| compound | symmetry | case | expt. | theory | remark | result |
|---|---|---|---|---|---|---|
| stillwellite-(Ce) (CeSiBO$_{5}$) | - | - | density = 4.61 g/cm³ (stillwellite) | r2SCAN+U | - | energy above hull 0.0 meV/atom; density 4.73 g/cm³ |
| RbAsF6 | R-3 | holes | - | r2SCAN with spin–orbit coupling | The holes are so heavy that they may hop rather than move in bands, which the calculation assumes | highest power factor over relaxation time (300 K) 6.1 ×10¹⁰ W/(m K² s); highest power factor over relaxation time (600 K) 6.4 ×10¹⁰ W/(m K² s); highest power factor over relaxation time (900 K) 5.7 ×10¹⁰ W/(m K² s) |
| CuPt-ordered AlGaAs$_{2}$ | - | absolute temperature 300 K | Al0.5Ga0.5As (alloy, F-43m): thermal conductivity = 11 W/(m K) (alloy) | DFT (r2SCAN) | - | lattice thermal conductivity (a) 46 W/(m K); lattice thermal conductivity (b) 46 W/(m K); lattice thermal conductivity (c) 39 W/(m K) |
| NaCl-type scandium bismuthide | - | - | - | PBEsol with spin–orbit coupling | - | phonon energy below which half of the resistivity at 77 K lies 8.6 meV |